First-principles data

* cubic indium phosphide (100)/orthorhombic BaB2Se6(001) interface: r²SCAN+rVV10 ideal work of separation 0.29 J/m², smallest cross-interface atomic separation 2.85 Å, interface dipole 0.38 eV
* Sb in place of Si at the interface of TiSi(101) on Si(001), 1.69×10¹⁴ per cm²: r2SCAN (remark: a nearly equal site gives another shift; an idealized interface; this method failed its lab check) segregation energy from bulk Si -0.76 eV, E(solute at interface) − E(solute in bulk TiSi) -1.34 eV, solute partitioning energy from silicon into TiSi 0.58 eV, change in the conduction-band Schottky barrier with dopant segregation (doped − undoped) -0.34 eV
* amorphous SiO2/largely crystalline HfO2 with an oxide layer whose cations are 75% Lu and 25% Sr: r²SCAN with HSE06's opening (remark: a learned potential made the glass) calculated electronic band gap of the slab model 4.897 eV
* tetragonal MnGa(001)/orthorhombic antimony selenide (100) interface: r²SCAN+rVV10 smallest cross-interface atomic separation 2.42 Å
* monoclinic Bi2Se3O10(100)/tetragonal platinum(II) sulfide (112) interface: r²SCAN+rVV10 ideal work of separation 0.47 J/m², smallest cross-interface atomic separation 2.09 Å, interface dipole 0.74 eV
* junction between β-(Al0.75In0.25)2O3 and β-Ga2O3, pseudomorphic on β-(Al0.75In0.25)2O3(−201): a dielectric-dependent hybrid+SOC conduction band step from β-(Al0.75In0.25)2O3 to β-Ga2O3 -1.014 eV, calculated E_g(β-(Al0.75In0.25)2O3) 6.111 eV, calculated E_g(β-Ga2O3) 5.026 eV
* rhombohedral indium monoselenide (0001)/orthorhombic V2MoO8(010): r²SCAN+rVV10 with HSE06 band edges valence band step from V2MoO8 to InSe 1.49 eV, conduction band step from V2MoO8 to InSe 0.67 eV
* P2/c InNbO4(010) on P63mc AlN(11-20): r²SCAN+rVV10 with HSE06 band edges valence band step from AlN to InNbO4 -0.98 eV, conduction band step from AlN to InNbO4 -1.75 eV
* P21 HfZrO4(001) on Fm-3m ZrN(100): r²SCAN+rVV10 (remark: carriers leaked into the film; this method missed its lab check) optical dielectric constant of the film along the surface normal 4.79
* tetragonal Mo3B2(110) contact to trigonal hafnium disulfide (0001): r²SCAN+rVV10 with HSE06 band edges (remark: this method failed a lab check: a barrier's change between two metals on one substrate) electron Schottky barrier 0.22 eV, hole Schottky barrier 1.63 eV
* trigonal AgScSe2(10-12)/hexagonal lithium peroxide (10-10): r²SCAN+rVV10 with HSE06 band edges valence band step from LiO to AgScSe2 1.40 eV, conduction band step from LiO to AgScSe2 -1.61 eV
* P4/nmm LaOBr(001) on P63/mmc Co(10-10): r²SCAN+rVV10 (remark: an idealized interface; this method failed its lab check) inverse interface capacitance (electronic and ionic response) 0.5 m²/F, static EOT adder with relaxed ions 0.2 Å